Computed values

We ran RPBE at r²SCAN's lattice on the H–vacancy complex (Hᵢ–V_{O}) in wurtzite BeO (space group P6₃mc) (q = -1, point group Cs) and found that its average distance between the defect H atom and 2 neighboring Be atoms is 1.369 Å.